With B3LYP-D4/C-PCM with 12 explicit outer waters, we obtain for [Zn(C2H6O2)(H2O)4]2+ in water (octahedral, singlet, ligand bound by 2 alcohol OH, protonated at coordinated alcohol O ×2; ligand, in any protonation state: ethylene glycol) a mean bond length from Zn to the ligand's alcohol OH of 2.181 Å, a mean bond length ⟨Zn–O_w⟩ of 2.113 Å, a total number of HBs donated to the outer solvating waters of 9 and a number of HOH···solute hydrogen bonds from the outer waters of 3.